Computed values

- RhIn₃O₆ (Ia3̄): r²SCAN hole self-trapping energy 0.08 eV, depth of the self-trapped hole's level 0.41 eV
- strontium monoxide (SrO) (P6₃/mmc): HSE calculated band gap 4.67 eV; vs measured: SrO (rock-salt, Fm-3m): band gap 5.9 eV
- (101̄0)-oriented Zr₃₅N₃₆ surface (P6̄m2): r²SCAN surface energy 1.92 J/m²
- InW₂Nb₁₁Se₂ (P4/mmm): r²SCAN magnetic moment 0.00 μB per atom